First-principles data

formula	space group	case	functional	remark	hole eff. mass (directional harmonic avg.) [m₀]
CClF3	No. 36	at 3 GPa	MS0	doubtful	3.255